Simulation summary

monoclinic VPtS4 (C2/m), neutral S-on-Pt antisite (S_Pt), 36-atom host supercell, chemical potentials taken from the elemental phases
functional: r2SCAN+D3(BJ)
formation energy: 2.1 eV

orthorhombic BaIr2Sn2 (Fddd), (010) face, film 11.5 angstroms in thickness
functional: MS0
density of states within about 0.2 eV of the Fermi level: 0.492 states/eV per atom

BaRhAg2In4 (R-3m), (11-20) surface, 9.2 Å film
functional: r²SCAN
work function: 3.7 eV

HgZnSSe (P2221)
functional: WC
remark: doubtful: it includes the strain energy of another functional's geometry
formation energy: -0.4 eV/atom